Calculated properties

compound  symmetry  method  result
AlInRh₂Fe₂Ti₂  P4̄m2, #115  r²SCAN  logarithmic volume derivative of the magnetic moment 1.22; incompressibility K 159 GPa
RbBiSe₂O₈  P3̄, #147  HSE06  calculated direct band gap 4.89 eV; calculated band gap in the presence of spin-orbit coupling 4.29 eV; calculated lowest direct energy gap with spin–orbit effects 4.36 eV
Sn₃AgPd₄La₂  P4̄m2, #115  r²SCAN  calculated band gap E_g 0.00 eV
HfNpSrO₆  P3̄1c, #163  r2SCAN+U  magnetic moment per atom 0.11 Bohr magnetons per atom